First-principles data

compound  case  functional  remark  Zn 2p3/2 binding energy (referenced to the vacuum level of the adsorbate-free surface, calibrated to one measured line) [eV]
clean wz-ZnO(10-10) surface  surface Zn atom (bonded to 3 O, and to S of the adsorbate; 0.2 Å above the adsorbate-free surface's top heavy atom) beside reacted EtSH (split into C2H5S (on Zn) and H (on O)), 0.75 nm⁻² coverage  r2SCAN ΔSCF on r2SCAN+rVV10 geometries  its lab check passed, but had no case like this; its calibration, in a metal, may not carry over; other products may be lower  1026.00